DFT results

At the r²SCAN+rVV10 level, a (2-1-12) slab of BiGe2O6 (No. 162) shows a work function Φ of 7.06 eV. According to r²SCAN, a (111) slab of SnCuMgLi (No. 216) (remark: perhaps lowered by a distortion) has a surface energy σ of 0.47 J m-2.